We ran HSE on a W-for-Hf substitution complexed with a F-for-O substitution in HfZrO₄ in Pc (polar orthorhombic phase, Hf and Zr in alternate (001) planes, charge +1, spin 1, on the O site with 2 Hf and 1 Zr at a mean 2.11 Å, about C1 symmetry, nucleus: W with 6 O at 2.02 to 2.22 Å and 1 F at 2.14 Å, part of the defect and with the most spin) (remark: transition-metal guests' couplings missed their lab check; the orbital term is left out, and may be large; the isotropic part lacks core polarization; in a test radical the isotropic part was over 25% off the all-electron value) and found that its ¹⁸³W anisotropic HFCC (A∥ − A_iso)/2 is 9.52 MHz. We ran r2SCAN on HSE06 geometries on the H interstitial complexed with a W-for-Hf substitution in monoclinic HfO₂ (charge +1, spin 1, about C1 symmetry, nucleus: W with 7 O at 2.01 to 2.19 Å, part of the defect and with the most spin) (remark: transition-metal guests' couplings missed their lab check; the orbital term is left out, and may be large; the isotropic part lacks core polarization; in a test radical the isotropic part was over 25% off the all-electron value) and found that its ¹⁸³W anisotropic HFCC (A∥ − A_iso)/2 is 9.33 MHz.